DFT results

[DFT-r2SCAN] WAlO4 (No. 65): density of states within about 0.4 eV of the Fermi energy = 0.172 states/eV per atom
[DFT-PBEsol] (100) HfSe surface (No. 109), 10.6 Å thick film: surface energy γ = 1.6 J/m²
[DFT (LDA)] AgCu8In3 (Cm), neutral Cu vacancy (site 2 of 4), 36-atom cell: density of states within about 0.4 eV of the Fermi energy = 0.375 states/eV per atom
[vdW-DF2] ScVP2O8 (C2/m), neutral V interstitial, 36-atom cell: computed maximum gap around the Fermi energy = 0.525 eV, computed occupied-unoccupied gap = 0.000 eV
[DFT-r2SCAN] SrPd2In (R-3m), (10-10) surface, 8.0 Å film: surface energy γ = 1.0 J/m²
[DFT-HSE06] IrGe4 (P3121), Ru substituting for Ir, 1 in 6: substitution energy E_sub = 0.4 eV
[DFT-PBEsol] Y8Ru12SiGe19 (C2): computed occupied-unoccupied gap = 0.000 eV
[DFT-PBEsol] Cu2SnSSe2 (No. 36): average volume per atom = 22 Å^3/atom
[DFT-PBEsol] Ta2Nb5 (C2/m), Ti substituting for Nb (next to 9 Nb and 5 Ta), 1 in 20: substitution energy E_sub = 0.1 eV
[DFT-PBEsol] V3C2 (P4/mbm): formation energy per atom = -0.5 eV atom⁻¹
[DFT-HSE06] ordered Cs0.5Li0.5Cl (No. 129), substitutional Se impurity at the Cl site (6-fold site), substituted fraction x = 1/16 (remark: doubtful: it includes the strain energy of another functional's geometry): substitution energy E_sub = 3.4 eV
[DFT-HSE06] GaAl6P4As3 (No. 160), neutral Al monovacancy (site 3 of 6), supercell of 42 atoms: computed maximum gap around the Fermi energy = 0.892 eV, computed occupied-unoccupied gap = 0.371 eV, net magnetic moment of the simulation cell (spin only) = 3 μB, maximum local spin moment = 0.405 μB
[DFT-HSE06] In3Ga5As7Sb (No. 1), substitutional Al impurity at the Ga site (site 2 of 5), substituted fraction x = 1/10 (remark: doubtful: it includes the strain energy of another functional's geometry): substitution energy E_sub = -0.3 eV
[HISS] (010) Cd3SeTe2 surface (No. 9), 6.7 Å thick film: computed E_gap = 2.5 eV
[DFT-PBEsol] Pd4Cu3Sn2 (No. 12): density of states within about 0.4 eV of the Fermi energy = 0.333 states/eV per atom
[DFT-HSE06] (10-10) β-Nb2C surface, 6.2 Å thick film: density of states within about 0.2 eV of the Fermi energy = 0.317 states/eV per atom
[DFT-PBEsol] TaW2Mo (Imm2), neutral W-on-Mo antisite, 36-atom cell, from the pure elements: formation energy = 0.0 eV
[DFT-PBEsol] Zr3RuZn2 (No. 164): elastic tensor component C44 = 36.93 GPa, Poisson's ratio (Hill) = 0.368, isotropic aggregate VP = 4.930 km s⁻¹, isotropic aggregate VS = 2.254 km s⁻¹, θD from elastic constants = 291.1 K
[r2SCAN+rVV10] (100) CaLa2Ni2 surface (No. 65), 8.3 Å thick film: density of states within about 0.2 eV of the Fermi energy = 0.967 states/eV per atom
[DFT-r2SCAN] La8As3PS4 (No. 166): a = 8.553 Å, c = 20.79 Å
[DFT-r2SCAN] In2GaAs3 (Pm), Sn substituting for As (site 3 of 6), 1 in 12: substitution energy E_sub = 1.7 eV
[HSE03] V8Mo4Cr (C2/m), (100) surface, 8.5 Å film: computed E_gap = 0.0 eV
[DFT-HSE06] (101) Ta4FePt surface (No. 124), 7.9 Å thick film (remark: doubtful: it includes the strain energy of another functional's geometry): surface energy γ = 2.8 J/m²
[DFT-r2SCAN] Pb2HgSnSe4 (P2/m): D_calc = 7.956 g/cm^3, average nearest-neighbour interatomic distance = 2.978 Å, a = 7.381 Å, lattice parameter b = 4.263 Å, c = 7.408 Å, angle β between the conventional lattice vectors a and c = 110.0 degrees